Crystal	Symmetry	System	Theory	Ionization energy [eV]
ordered Hf0.5Zr0.5S2	C2/m, #12	atomically thin sheet, 1 layer	optB86b-vdW	6.49
2H-WTe2	P63/mmc	sheet, 4 layers	SCAN	4.70